First-principles data

Calculations on Cu1 Ni5 Te8 (I-4m2, tetragonal) with r2SCAN yield a lattice constant a of 7.588 Å and a lattice constant c of 10.73 Å.
Calculations on a Cs substitutional on Ba (CsBa) in Ba2 Ge4 Ir1 Pt3 (P-4m2, tetragonal) (site fraction 1/8) with PET-OMAD-S (machine-learned potential) yield a substitution energy of 2.65 eV.
Calculations on a neutral Te monovacancy (VTe) (site 5 of 6) in Cd2 Mg1 Te3 (Cm, monoclinic) (relative to the pure elements, supercell of 36 atoms) with PBEsol yield a defect formation energy of 2.74 eV.
Calculations on the (100) surface plane of P1 S2 Sc4 Si1 (I-4m2, tetragonal) (film thickness 5.2 Å) with r2SCAN yield a work function of 3.54 eV.
Calculations on a neutral Hf monovacancy (VHf) (next to 4 Cu and 9 Hf) in Cu1 Hf4 Rh1 (P4/mmm, tetragonal) (24 atoms/cell) with r2SCAN yield a density of states within about 0.4 eV of the Fermi level of 0.828 states/eV per atom.
With BEEF-vdW, we obtain for Ru substituting for Al in AgAlO2 (P63/mmc) (1 in 8) a net spin moment of the cell of 1.001 μB and a largest spin moment on one atom of 0.840 μB.
With HSE06, we obtain for a neutral interstitial N atom (N(i)) in Cr8 Rh1 (I4/mmm, tetragonal) (27 atoms/cell) a density of states within about 0.4 eV of the Fermi level of 0.633 states/eV per atom.
With r2SCAN, we obtain for a neutral Ti-on-Ga antisite in Ti3Ga (Pm-3n) (32-atom cell) a mean outward shift of the defect site's first shell of neighbours of -0.022 Å and a largest shift of a host atom of 0.059 Å.
With HSE06, we obtain for the (010) surface plane of Ag2 In2 S5 Zn1 (Cm, monoclinic) (film thickness 4.0 Å) an electron affinity of 3.72 eV.
With r2SCAN, we obtain for a neutral Al-on-Pt antisite in Sr3Pt4Al4 (I-42m) (33-atom cell) a density of states within about 0.4 eV of the Fermi level of 0.407 states/eV per atom.
With r2SCAN, we obtain for Ge substituting for Al (site 2 of 3) in InGaAl3P5 (P1) (1 in 12) a lattice constant a of 3.942 Å, a lattice constant b of 5.542 Å, a lattice constant c of 10.39 Å, a mean distance from the doped site to its 4 nearest neighbours of 2.400 Å and a change in volume per atom of 0.064 %.
With MEAM (force field), we obtain for MnCo4Ni8 (C2/m) a shear modulus (Hill average) of 84.67 GPa, a Young's modulus (Hill average) of 221.3 GPa, a Poisson's ratio (Hill average) of 0.307, a longitudinal speed of sound in a polycrystal of 5.891 km/s, a transverse speed of sound in a polycrystal of 3.109 km/s and an elastic Debye temperature of 464.1 K.
Calculations on a neutral Si vacancy (next to 2 Mo, 6 Si, 2 Ta and 2 Ti) in TiMo2TaSi4 (Pmm2) (32-atom cell, from the pure elements) with MS-B86bl (remark: doubtful: it includes the strain energy of another functional's geometry) yield a defect formation energy of 2.16 eV.
With r2SCAN, we obtain for a vanadium substitutional on Mo in Mo1 Nb3 (Fm-3m, cubic) (site fraction 1/8) a lattice constant a of 6.506 Å, a mean distance from the doped site to its 8 nearest neighbours of 2.820 Å and a change in volume per atom of -0.234 %.
With PET-OMat-S+D3(BJ) (machine-learned potential), we obtain for CuAg3Zn2Si2S8 (P1) a transverse speed of sound in a polycrystal of 2.235 km/s and an elastic Debye temperature of 277.7 K.
With HSE06, we obtain for Se substituting for I (2-fold site) in Cs2CaI4 (I4/mmm) (1 in 20) (remark: doubtful: it includes the strain energy of another functional's geometry) a substitution energy of 2.17 eV.
With HISS, we obtain for the (10-10) surface plane of Cd3 S2 Te1 (P6_3mc, hexagonal) (film thickness 3.7 Å) an electron affinity of 3.27 eV.
With PBEsol+SOC, we obtain for Re substituting for Ni in L10 NiFe (P4/mmm) (25% Re) (remark: doubtful) a density of states within about 0.4 eV of the Fermi level of 1.079 states/eV per atom, a net spin moment of the cell of 8.908 μB, a largest spin moment on one atom of 2.060 μB and a largest orbital moment on one atom, in size of 0.076 μB.
Calculations on Be6 Nb8 V1 (P4/mbm, tetragonal) (intermediate defect pair) with PBEsol yield a density of states within about 0.4 eV of the Fermi level of 0.941 states/eV per atom and an interaction energy of the pair (negative for attraction) of 0.004 eV.
Calculations on the (110) surface plane of Al4 Mg1 Pd5 (P4/mmm, tetragonal) (film thickness 8.6 Å) with PET-MAD-S 1.6 (machine-learned potential) yield a surface energy of 1.32 J/m².
Calculations on neutral antisite Nb on the W sublattice (NbW) in C6 Nb2 Si3 W1 (P3m1, trigonal) (relative to the pure elements, supercell of 48 atoms) with optB88-vdW (remark: doubtful: it includes the strain energy of another functional's geometry) yield a defect formation energy of -0.89 eV.
Calculations on the (100) surface plane of Co1 La1 O1 P1 (P4/nmm, tetragonal) (film thickness 7.8 Å) with HSE06 (remark: doubtful: a missing or small moment may come from starting with too little spin, or none) yield a net moment of 0.00 μB per atom.
Calculations on the (0001) surface plane of Nb1 Ru3 (P6_3/mmc, hexagonal) (film thickness 4.3 Å) with HSEsol yield a density of states within about 0.2 eV of the Fermi level of 0.906 states/eV per atom.
With r2SCAN, we obtain for the (11-20) surface plane of Ni3 Pt1 (R-3m, rhombohedral) (film thickness 6.5 Å) a surface energy of 2.19 J/m².